Simulation summary

1. interstitial-type O defect near the boundary of non-crystalline Al2O3 on non-crystalline InGaZn4O7, 4.3 Å into the amorphous InGaZn4O7 from interface 1, bonded to 1 Ga + 1 In + 2 Zn at charge 0, bonded to 2 Al + 1 In + 1 Zn at charge -2: HISS (remark: one site in one model; shallow levels aren't counted; includes a wider rearrangement of the stack; the defect moves or rebonds away from this site; its depth differs with its charge) stable charge with the Fermi level at the VBM of amorphous InGaZn4O7 0.00 e, stable charge with the Fermi level at the CBM of amorphous InGaZn4O7 -2 e
2. O vacancy decorated with NH near the interface of amorphous HfO2 on amorphous InGaZn4O7, 0.6 angstroms inside the InGaZn4O7 (amorphous) from interface 1: DFT (r2SCAN) (remark: one site in one model; shallow levels aren't counted; the passivant doesn't stay bonded at the defect; includes a wider rearrangement of the stack; a more oxidized form may be more stable; its depth differs with its charge) stable charge with the Fermi level at the VBM of amorphous InGaZn4O7 6 e